Computed values

| Formula | Space group | Case | Functional | Remark | Result | expt. |
|---|---|---|---|---|---|---|
| ordered Na$_{1.5}$Li$_{1.5}$Bi | P3m1 | - | r²SCAN | - | directional harmonic mean hole mass ⟨1/m$_{h}$*⟩⁻¹ 0.215 mₑ | - |
| cubic lead hafnium oxide | Pm-3m | at 3 GPa | GGA-PBEsol | - | directional harmonic mean hole mass ⟨1/m$_{h}$*⟩⁻¹ 0.447 mₑ | - |
| AsNbS$_{4}$ | I-4 | - | PBE+D3(BJ) | - | directional harmonic mean hole mass ⟨1/m$_{h}$*⟩⁻¹ 0.492 mₑ | - |
| ordered In$_{0.2}$Ga$_{0.8}$As | I-4 | - | r²SCAN | - | directional harmonic mean hole mass ⟨1/m$_{h}$*⟩⁻¹ 0.101 mₑ | - |
| ordered Sn$_{0.25}$Ge$_{0.25}$Si$_{0.5}$O$_{2}$ | Imm2 | +1% isotropic strain within the (010) plane | DFT-LDA | - | directional harmonic mean hole mass ⟨1/m$_{h}$*⟩⁻¹ 1.319 mₑ | - |
| B2 thallium monochloride | - | - | MS2 | - | directional harmonic mean hole mass ⟨1/m$_{h}$*⟩⁻¹ 0.392 mₑ | hole mass = 0.98 m_e (CsCl structure, along perpendicular, polaron mass, X point) |
| ordered Ga$_{0.4}$Al$_{0.6}$As | I-4m2 | -0.8% isotropic strain within the (001) plane | r²SCAN+D3(BJ) | - | directional harmonic mean hole mass ⟨1/m$_{h}$*⟩⁻¹ 0.225 mₑ; energy difference ΔE with respect to the unstrained lattice 1.168 meV per atom; half-trace of the in-plane stress tensor (compression negative) -1.011 GPa | - |
| TiSiO4 | C2 | +2% biaxial strain in the (001) plane | MS2 | doubtful | directional harmonic mean hole mass ⟨1/m$_{h}$*⟩⁻¹ 1.860 mₑ | - |